First-principles data

Crystal, Space group, System, Functional, Remark, Electron effective mass [m0]
Sn2WSiO8, "R3m, No. 160", -, LAK, -, 0.72
cadmium zinc tin oxide (CdZnSnO4), "Pmma, No. 51", -, DFT-PBEsol, -, 0.15
barium strontium titanium oxide (Ba2SrTi3O9), "P4mm, No. 99", "(001) plane strained biaxially by -2.4%, remaining dimensions unchanged", DFT-PBE, -, 0.60
HfZrGe2O8, "I-4, No. 82", +0.5% uniaxial deformation along [110], DFT-PBE, doubtful, 0.81
tantalum oxide (Ta2O5), "Pmm2, No. 25", -1.5% uniaxial deformation along [010], optB88-vdW, -, 0.61
InPO4, P3121, +1.5% shear strain between [1-100] and [11-20], DFT-PBEsol, -, 0.48
Y2ScInN4, Pmmm, -, DFT (LDA), -, 0.19
WAs2O7, "P21/c, No. 14", ε_biax = +2.4% in the (010) plane, DFT (LDA), -, 1.07
Ge3N4, P31c, +1% biaxial strain in the (0001) plane, DFT (r2SCAN), -, 0.25
aluminum tantalum oxide (AlTaO4), "C2/m, No. 12", -, DFT (r2SCAN), doubtful, 1.25
GeF2, "P212121, No. 19", ε_biax = -3% in the (100) plane, DFT (LDA), -, 0.98
KLaHfTiO6, F-43m, -, DFT (r2SCAN), doubtful, 0.67
MgVAsO6, "Cm, No. 8", at 1.5 GPa, DFT-PBEsol, -, 4.27
matlockite-type BaFI, -, -, DFT-PBEsol, -, 0.46
SnZrSi2O8, "Amm2, No. 38", at 1.5 GPa, DFT-PBE, -, 0.36
Cd2ZnSeTe2, "Imm2, No. 44", under +6.75% shear between [010] and [001], DFT-PBE, -, 0.06
InI, -, "sheet, -1.6% biaxial strain in its plane", DFT-PBEsol, -, 0.22
gallium aluminum nitride (GaAlN2), "P3m1, No. 156", -, GLLB-SC, -, 0.25
tantalum vanadium oxide (Ta3VO10), "Amm2, No. 38", -, DFT (r2SCAN), doubtful: the cell's symmetry or starting geometry may have kept it from a lower structure, 1.52
cadmium mercury zinc sulfide (CdHgZn2S4), "P3m1, No. 156", ε_biax = +2% in the (0001) plane, PBEsol+D3(BJ), -, 0.12
NaLiSb2F12, "R-3m, No. 166", ε_biax = +1.6% in the (10-10) plane, RPBE, -, 1.16
magnesium cadmium zinc selenide (MgCd2ZnSe4), "I-4, No. 82", ε_biax = +1.2% in the (001) plane, WC, -, 0.10
La2ScAlO6, P4/mmm, at 6 GPa, DFT-PBE, -, 0.62
MnNiF4, Cmmm, +2% biaxial strain in the (001) plane, DFT-PBEsol, -, 2.41
hafnium molybdenum oxide (HfMoO5), "Cm, No. 8", "Cm-type order, 71% pairs of dissimilar atoms", DFT (r2SCAN), doubtful, 2.66
K2PbSnBr6, P4/mmm, -, PBE+D3, -, 0.15
BaSrZr2O6, Cmcm, -0.8% biaxial strain in the (001) plane, DFT-PBE, -, 0.60
Hf3SnS3Se5, P3m1, -, PBE+D3(BJ), -, 0.50
Al4Se3S, -, 2D slab, DFT-PBEsol, doubtful, 0.50
Ba3GeTe4, "Pm-3m, No. 221", -, DFT-PBEsol, -, 0.15
hafnium zirconium oxide (HfZrO4), "P-4m2, No. 115", under +2.25% shear between [110] and [001], AM05, -, 0.82
Mg3Zn3TeS2Se3, P31m, -, DFT (LDA), -, 0.13